{"formula": "B3ON2F", "sg": "P21", "xc": "r²SCAN+rVV10", "formation energy [eV/atom]": -1.98}
{"formula": "Mg5Ag5Sb", "sg": "P3m1", "xc": "r²SCAN+rVV10", "formation energy [eV/atom]": -0.17}
{"formula": "Al1 La1 O1 P2 Zn1", "sg": "R3m", "xc": "HSE06", "formation energy [eV/atom]": -1.60}
{"formula": "As3 Bi4 Sn1", "sg": "R3m", "xc": "r2SCAN", "formation energy [eV/atom]": 0.04}
{"formula": "Gd1 Ni2 O5", "sg": "Pbam", "xc": "r²SCAN+U", "formation energy [eV/atom]": -1.81}
{"formula": "Co2Be9Al", "sg": "P-4m2", "xc": "r2SCAN", "formation energy [eV/atom]": -0.23}
{"formula": "scandium polonide", "sg": "Fm3̄m", "xc": "r2SCAN", "formation energy [eV/atom]": -0.87}
{"formula": "Hg8 Mo3 O13", "sg": "P2/c", "xc": "r²SCAN+rVV10", "formation energy [eV/atom]": -1.24}
{"formula": "Al1 Cu2 O4", "sg": "P2/m", "xc": "r²SCAN+U", "formation energy [eV/atom]": -1.53}
{"formula": "Al1 Ga12 In1 N14", "sg": "R3", "xc": "r2SCAN", "formation energy [eV/atom]": -0.66}
{"formula": "Ga2 Mg1 O4 Se2 W1", "sg": "P3m1", "xc": "r²SCAN+rVV10", "formation energy [eV/atom]": -1.77}
{"formula": "Po1 Se3", "sg": "P3̄m1", "xc": "optB86b-vdW", "formation energy [eV/atom]": -0.04}
{"formula": "Mn1 O12 V5", "sg": "C2/m", "xc": "r²SCAN+U", "formation energy [eV/atom]": -2.36}
{"formula": "BaW6Br3Cl11", "sg": "P1", "xc": "r2SCAN", "formation energy [eV/atom]": -1.15}
{"formula": "Al2 N1 Si1 Zr5", "sg": "C2/m", "xc": "r2SCAN", "formation energy [eV/atom]": -0.92}
{"formula": "Bi1 La2 O2", "sg": "Cmcm", "xc": "r²SCAN+rVV10", "formation energy [eV/atom]": -2.98}
{"formula": "Hf1 Pt4 Ti1 Zn2", "sg": "P4/mmm", "xc": "r2SCAN", "formation energy [eV/atom]": -0.94}
{"formula": "Ni1 Rh1 Y2", "sg": "Fm3̄m", "xc": "r2SCAN", "formation energy [eV/atom]": -0.59}
{"formula": "K4 Pd1", "sg": "Cmcm", "xc": "r²SCAN+rVV10", "formation energy [eV/atom]": 0.06}
{"formula": "Pb5Ti6SnO18", "sg": "P4mm", "xc": "HSE06", "formation energy [eV/atom]": -2.37}
{"formula": "6R-CaGe2", "sg": "R-3m", "xc": "r2SCAN", "formation energy [eV/atom]": -0.56}
{"formula": "Fe1 O9 Re1 Sr3 V1", "sg": "P3m1", "xc": "r2SCAN", "formation energy [eV/atom]": -2.62}
{"formula": "silicon sesquitelluride", "sg": "P6₃/mmc", "xc": "vdW-DF-cx", "formation energy [eV/atom]": 0.01, "experiment": "Si2Te3 (P-31c): formation enthalpy = -18.6 kcal/mol (298 K)"}
{"formula": "Al5 C1 N4", "sg": "R3m", "xc": "r2SCAN", "formation energy [eV/atom]": -1.17}